formula	space group	system	functional	density of electronic states g(E) within roughly 0.2 eV on either side of the Fermi level [states/eV per atom]
Ag4Zr(001)	Immm	21.8 Å slab	r2SCAN meta-GGA	0.438